Within HSE06, 2H-barium manganite (space group P63/mmc) is found to have a calculated smallest direct gap of 3.92 eV.
Within HSE06, gallium vanadate (space group I-4) is found to have a calculated smallest direct gap of 5.25 eV.
terbium trihydride (space group P213) was studied in HSE06 (remark: 4f levels left out), where its calculated smallest direct gap equals 0.68 eV.
BrCl5Cs2Sb (space group I41/amd) was studied in HSEsol, where its calculated smallest direct gap equals 0.73 eV, its calculated SOC-corrected band gap equals 0.69 eV, its calculated density equals 3.70 g/cc and its decomposition energy ΔE_d (compound minus competing phases) equals 2 meV/atom.
the iron oxide Fe7O11 (space group C2/c) was studied in r2SCAN+U, where its calculated smallest direct gap equals 0.48 eV.
Within HSE06, NaLaTc2O6 (space group Pmn21) is found to have a calculated smallest direct gap of 2.63 eV, a calculated density of 6.37 g/cc and a decomposition energy ΔE_d (compound minus competing phases) of -22 meV/atom.
AlBNiO4 (space group Pnma) was studied in r2SCAN+U, where its calculated smallest direct gap equals 4.31 eV.
GeSe3 (space group C2221) was studied in r2SCAN+rVV10, where its calculated smallest direct gap equals 1.23 eV.
Within r²SCAN, AtCu (space group F-43m) is found to have a calculated smallest direct gap of 0.46 eV.
Within HSE06+D3, C16H2O6N16Se18S2 (space group P-1) is found to have a calculated smallest direct gap of 1.53 eV, a calculated density of 3.17 g/cc and a decomposition energy ΔE_d (compound minus competing phases) of 452 meV/atom.
the scandium chromium fluoride ScCrF5 (space group C2/c) was studied in r2SCAN+U, where its calculated smallest direct gap equals 2.98 eV.
the beryllium nickel hafnium sulfide BeNiHfS4 (space group Pnma) was studied in r2SCAN+rVV10, where its calculated smallest direct gap equals 0.96 eV.